formula & space group & case & theory & remark & result \\
\hline
Si & #227 & substitutional Bi on the Si site at the interstitial-type Frank partial dislocation, Burgers vector 1/3⟨111⟩, line along ⟨110⟩, fault plane (111), core structure: 5/7 ring, with every atom fourfold, one defect per 15.4 Å of line & HSE06 on r2SCAN geometries & the same calculation in r2SCAN missed its lab check & defect–dislocation binding energy at E_F = E_V + 0.19 eV, positive for attraction 0.72 eV; defect–dislocation binding energy at E_F = E_V + 0.8 eV, positive for attraction 0.80 eV \\
Mo & #229 & In_Mo at a ⟨100⟩-type edge dislocation, b = ⟨100⟩, line direction ⟨011⟩, slip plane (011), defect spacing of 8.9 Å along the line & RPBE on PBEsol geometries & the same calculation in r2SCAN missed its lab check in other metals & defect–dislocation interaction energy, with attraction counted as positive 1.45 eV \\